Calculated properties

| crystal | space group | case | functional | remark | top zone-centre optical mode [cm-1] |
|---|---|---|---|---|---|
| orthorhombic Al3Ga2As3Sb2 | Imm2 | +1.5% equibiaxial strain in (001) | PBEsol | without LO-TO splitting | 352 |
| monoclinic HfNb5 | C2/m | - | r2SCAN | without LO-TO splitting | 192 |
| triclinic V2Mg2O7 | P-1 | -3% (010) biaxial strain, out-of-plane dimension fixed | PBEsol | without LO-TO splitting | 1034 |
| trigonal Sn2Ti3S5Se5 | P3m1 | at a pressure of 8 GPa | rVV10 | without LO-TO splitting | 358 |